At the one-shot HSE06 on r2SCAN+rVV10 orbitals and geometries level, a free-standing (011) film of 8 cation layers cut from antipolar orthorhombic (Pbca) HfO2 (indexed on a 10.0 × 5.2 × 5.0 Å cell, bare) (remark: not checked against measurements; the k-mesh can miss a band edge) shows an electron affinity (EA) based on the bulk conduction band edge, averaged over the top and bottom surfaces of 1.70 eV.
At the one-shot HSE06 on r2SCAN+rVV10 orbitals and geometries level, a free-standing (001) slab of monoclinic (P21/c) ZrO2 with 6 cation layers (with 2 NH3 taken up on each face per 27 Å² cell) (remark: not checked against measurements; the lowest empty level may be a vacuum state; sensitive to the arrangement of H; the k-mesh can miss a band edge) shows an E_vac − E_CBM averaged over both faces of 0.66 eV and a computed energy band gap (counting any surface states) of 4.50 eV.